Simulation summary

compound  space group  case  theory  remark  E$_{surf}$ [J/m²]
Cs$_2$O (dicesium oxide)  Pnnm, No. 58  (001) slab, 6.3 Å thick film  PBEsol+D3  -  0.5
Hf4N3  I4/mmm  (100) surface, 11.2 Å film  GGA-PBEsol  -  1.8
cubic silicon diphosphide  -  (001) slab, 5.7 Å thick film  PET-OMat-S (machine-learned potential)  -  0.4
SrCrO4  P21/c  (001) surface, 10.3 Å film  GGA-PBE  doubtful: it includes the strain energy of another functional's geometry  0.3
magnesium zinc oxide MgZn$_2$O$_3$  Imm2, No. 44  (010) slab, 19.6 Å thick film  RPBE+U  doubtful: it includes the strain energy of another functional's geometry  0.8
rubidium potassium sulfide RbKS$_3$  Cmc2$_1$, No. 36  (100) slab, 14.7 Å thick film  PET-OMAD-S (machine-learned potential)  -  0.3
monoclinic Cr$_3$Se$_4$  -  (110) slab, 10.5 Å thick film  RPBE  doubtful: it includes the strain energy of another functional's geometry  0.4
FeCo$_2$Pt intermetallic  Pmmm, No. 47  (110) slab, 4.2 Å thick film  GGA-PBEsol  -  2.1
tantalum niobium carbide Ta$_2$NbC$_3$  I4/mmm, No. 139  (001) slab, 6.7 Å thick film  GGA-PBEsol  -  1.7
aluminum gallium nitride AlGa$_2$N$_3$  Imm2, No. 44  (100) slab, 6.3 Å thick film  PBE+D3(BJ)  doubtful: it includes the strain energy of another functional's geometry  2.3
SnSe$_2$ (stannic selenide)  P6$_2$22, No. 180  (11$\bar{2}$0) slab, 10.0 Å thick film  GGA-PBE  -  0.2
molybdenum boride Mo$_3$B$_2$  P4/mbm, No. 127  (100) slab, 12.1 Å thick film  GGA-PBE  -  3.0